{"compound": "Ag2CdGeSeTe3", "space_group": "Aem2", "system": "Cm order with 42% unlike pairs", "method": "hybrid DFT (HSE06)", "remark": "doubtful: it includes the strain energy of another functional's geometry", "total energy with respect to the Cm configuration with 50% unlike-atom pairs [meV atom⁻¹]": 1.081}